| formula | case | functional | remark | result |
|---|---|---|---|---|
| amorphous In-Ga oxide (In:Ga = 1:5) | O atom (bonded to 1 In and 2 Ga; 2.61 Å from the defect) at an O vacancy (charge +2; the missing O was bonded to 3 Ga; nearest metals Ga at 2.2 Å, Ga at 2.3 Å, Ga at 2.3 Å, Ga at 3.4 Å and In at 3.4 Å) | r2SCAN | not checked against measurements; a learned potential made the glass; without the cell's charged background, about 0.2 eV higher per unit of positive charge; with the core hole its sign may differ | initial-state O 1s binding-energy shift (relative to its element's mean in the defect-free film) 0.07 eV; initial-state O 1s binding-energy shift (relative to the same atom without the defect) 0.50 eV |
| an O vacancy near the interface of HfO2/SiO2 on Si0.75Ge0.25(001) strained to Si | 0.3 Å into the Si0.75Ge0.25 from interface 1, the upper (001) face of Si0.75Ge0.25 against SiO2, total charge 0, reaction: Si-Si + H2 → Si-H + H-Si | r2SCAN + harmonic transition-state theory | one path at one site in one model; only H's modes are counted; no tunnelling; not checked against measurements | kinetic isotope effect on the forward rate, hydrogen over deuterium (at 125 °C) 2.7; kinetic isotope effect on the forward rate, hydrogen over deuterium (at 400 °C) 2.2; kinetic isotope effect on the reverse rate, hydrogen over deuterium (at 125 °C) 2.6; kinetic isotope effect on the reverse rate, hydrogen over deuterium (at 400 °C) 1.9 |
| Si(100) 2×1 with both atoms of every dimer bearing one Cl | etch step Cl(g) → Cl (on its neighbour Si), with the surface's C-Si (the named bond) parted (the first reaction of Cl• near the C-Si dimer bond of (*Si)2(*SiCl)CCl; C in place of the reacting Si atom), 1.18 nm² surface cell | r2SCAN+rVV10 | its electronic state is in doubt; without the halogen atom's spin-orbit coupling | zero-point correction to the reaction energy (from the separated reactants to the product) 0.04 eV |
| amorphous InGaZnO_x (In/Ga/Zn molar ratio 3/1/1) | O atom (bonded to 3 In and 1 Ga; 2.88 Å from the defect) at an O vacancy (charge 0; the missing O was bonded to 3 In; nearest metals In at 1.7 Å, In at 1.9 Å, In at 2.0 Å, In at 3.6 Å and Zn at 3.7 Å) | LAK on r2SCAN geometries | such values missed their lab check; a learned potential made the glass | quadrupole coupling C_Q of ¹⁷O 3.36 MHz |